DFT results

| Formula | Functional | Remark | Solute segregation energy from the preferred site in bulk copper (negative for binding) [eV] |
|---|---|---|---|
| Cl diffusion along the Σ27 (115)[1-10] symmetric tilt grain boundary in fcc Cu | r2SCAN meta-GGA | this method missed its lab check | -0.52 |